Within r²SCAN+rVV10, Sr2ZnN2(001) on germanium selenide (100) is found to have a work of separation of 0.69 J/m², a shortest distance across of 3.22 Å and an interface dipole of -2.24 eV.